Q: What does r2SCAN meta-GGA give for Ta3V3Ir2 (No. 25)?
A: The mean Bader charge (Ta) is 0.77 e, the mean Bader charge (V) is 0.81 e and the mean Bader charge (Ir) is -2.37 e.